Calculated properties

Compound, Space group, Case, Method, Calculated band gap [eV], expt.
Na₃SbS₄ (sodium thioantimonate), I-43m, -2% uniaxial strain parallel to [111], HSE06@PBE, 2.98, -
Ni₃Au intermetallic, Fm-3m, -, GGA-PBE, 0.00, -
Bi₂Sb₄Se₆Te₃, -, 2D sheet, HSE06@PBE, 1.23, -
magnesium manganese sulfide (MgMn₄S₆), R-3, -3.6% biaxial (0001) strain at constant perpendicular cell length, GGA-PBEsol, 0.00, -
Zn₃SeTe₂, P3m1, -, SCAN, 0.88, -
ordered W₀.₅Mo₀.₅Te₂, Pmmn, +1.5% uniaxial strain parallel to [001], HSE06@PBE, 1.16, -
trigonal selenium, P3₂21, -, LDA, 0.37, band gap 1.8 eV (298 K)
ordered Ta₀.₅Nb₀.₅WO₄, Pm, +2% uniaxial strain parallel to [001], revPBE, 0.00, -